Computed values

crystal; case; method; remark; result
amorphous SiO₂ surface with an OH density of 4.1 nm⁻²; "reaction O-H* + Ru(tmm)(CO)3 → O-Ru(CO)3(tmm·H)* (Ru(tmm)(CO)3 = tricarbonyl(trimethylenemethane)ruthenium) at a full inhibitor layer of trimethoxy(phenyl)silane (bound by SiPh(OMe)3 + H* → SiC8H11O2* + CH4O; 2.1 per nm²), 1.45 nm² cell"; optB88-vdW//r2SCAN+rVV10; "not checked against measurements; one patch of a glass that a learned potential made; the slab has a lower form"; "ETS relative to the separated reactants 0.86 eV; barrier height measured from the adsorbed state 1.71 eV; transition-state energy difference between the inhibited and uninhibited surfaces (inhibited − uninhibited, each at its best site) 0.96 eV; final-state energy with products adsorbed, relative to reactants at infinite separation -0.15 eV"
bare ruthenium(0001); "reaction [C3H9OSi]* + Hf(NMe2)4 → NMe2* + [C3H9OSi]Hf(NMe2)3* (Hf(NMe2)4 = tetrakis(dimethylamido)hafnium) at a full inhibitor layer of methoxytrimethylsilane (bound by SiMe3(OMe) → SiC4H11O* + ½ H2; 2.5 per nm²), 1.57 nm² cell"; rev-vdW-DF2//r2SCAN+rVV10; "not checked against measurements; from a constrained structure, not a true saddle"; "ETS relative to the separated reactants 0.80 eV; barrier height measured from the adsorbed state 1.41 eV"
non-crystalline Si₃N₄ with 4.3 surface NH₂ and 4.3 surface NH per square nanometer; "reaction [C2H3O2]* + Ru(dmbd)(CO)3 → [C2H3O2]Ru(dmbd)(CO)2* + CO (Ru(dmbd)(CO)3 = tricarbonyl(2,3-dimethylbutadiene)ruthenium) at a full inhibitor layer of acetic acid (bound by AcOH + NH2* → C2H3O2* + NH3; 4.3 per nm²), less one molecule per cell,, 1.16 nm² cell"; ωB97M-V//r2SCAN+rVV10; "not checked against measurements; an unconfirmed saddle; its edge-sharing tetrahedra may be unusually reactive; one patch of a glass that a learned potential made; the slab has a lower form"; "ETS relative to the separated reactants 0.89 eV; barrier height measured from the adsorbed state 1.71 eV"
amorphous Al₂O₃ surface with an OH density of 7.2 nm⁻²; "reaction O-H* + Mo(PhEt)2 → O-Mo(PhEt)(PhEt·H)* (Mo(PhEt)2 = bis(ethylbenzene)molybdenum) at a full inhibitor layer of bis(dimethylamino)dimethylsilane (bound by SiMe2(NMe2)2 + H* → SiC4H12N* + C2H7N; 1.8 per nm²), less one molecule per cell,, 1.11 nm² cell"; HSE06-D3(BJ)//r2SCAN+rVV10; "not checked against measurements; an unconfirmed saddle; one patch of a glass that a learned potential made; the slab has a lower form"; "ETS relative to the separated reactants 0.50 eV; transition-state energy difference between the inhibited and uninhibited surfaces (inhibited − uninhibited, each at its best site) 0.14 eV"